crystal	space group	case	functional	result	measured
TlUOsO6	Imma	-	r2SCAN shifted to the HSE06 gap	direct absorption at 589 nm 4.3 per μm	-
ZnInGaO$_4$	R3m, #160	-	r2SCAN with spin–orbit coupling	undoped Seebeck coefficient with scattering by density of states (900 K) -946 μV/K	-
brannerite-type MgV$_2$O$_6$	C2/m, #12	v$_\text{Mg}$ center, at the allowed chemical potentials that minimize its formation energy	r2SCAN with HSE06 band edges	formation energy with Fermi level at valence band top (charge +2) 0.05 eV	-
C$_{15}$H$_{12}$BrNO$_2$S	P-1, #2	-	r2SCAN+rVV10 shifted to the HSE06 gap	Abbe number 6.4	-
SrSO$_4$	P2$_1$/c, #14	absolute temperature 300 K	DFT (r2SCAN)	lattice thermal conductivity (a) 2.4 W/(m K); lattice thermal conductivity (b) 1.8 W/(m K); lattice thermal conductivity (c) 2.1 W/(m K)	SrSO4 (celestite, Pnma): thermal conductivity 1.88 W/(m K) (single crystal, 273 K, crystal orientation unknown)
Cr$_2$Ni$_9$Rh	P4/mmm, #123	-	r2SCAN with spin–orbit coupling	magnetic anisotropy constant -0.26 MJ/m³; magnetic anisotropy energy -0.025 meV per magnetic atom	-
Sr$_3$Ru(CN)$_3$	P6$_3$/m, #176	-	DFT (r2SCAN)	volume 18.6 Å³ per atom	-
GaGeAsS	P3m1	-	r2SCAN+rVV10	rms displacement along one axis at 298 K (Ga) 0.108 Å; rms displacement along one axis at 298 K (Ge) 0.106 Å; rms displacement along one axis at 298 K (As) 0.106 Å; rms displacement along one axis at 298 K (S) 0.107 Å	-
CoRu2Al3	P4/mmm	-	r2SCAN with spin–orbit coupling	orbital moments (spins along a, Co) 0.033 μB; orbital moments (spins along c, Co) 0.037 μB	-
La$_2$Au$_2$Sb	P4/mbm, #127	-	r2SCAN+rVV10	quadrupole coupling size (Au) 164 MHz; highest NQR line (Au) 89.6 MHz	-
Rh$_5$IrB$_4$	C2/m, #12	193Ir Mössbauer spectroscopy	DFT (r2SCAN)	quadrupole splitting (Ir) 1.68 mm/s; field gradient Vzz (Ir) 9.55 ×10²¹ V/m²; field gradient's asymmetry (Ir) 0.96	-
Li$_2$IrO$_3$	P-1, #2	-	DFT (r2SCAN)	net magnetic moment 0.00 μB per atom	-